Simulation summary

The ligand transfer F* + Al(CH3)3 → CH3* + AlF(CH3)2, which hands CH3 to the added Zr atom (originally bonded to 6 F) on β-ZrF4(100) with one added ZrF4 unit (1.54 nm² cell) was studied in r²SCAN+rVV10 (remark: the product has a lower form), where its product-state length of the new C-Zr bond equals 2.17 Å.
Within RPBE on r²SCAN+rVV10 geometries, one Co atom on free-standing monolayer 1T-HfSe2 with two Se vacancies, one in each face and as close as they can be (remark: the same calculation in r2SCAN+rVV10 missed its lab check; may not be converged; the empty opening is metastable) is found to have an adsorption energy at the most stable site, relative to the isolated atom (positive = bound) of 4.38 eV, a saddle-point energy for permeation relative to the free atom of -3.03 eV, a lowest-energy-site energy with respect to an adatom on the pristine monolayer of -1.47 eV and a transition-state energy of through-layer migration, adatom on the pristine layer as reference of -0.12 eV.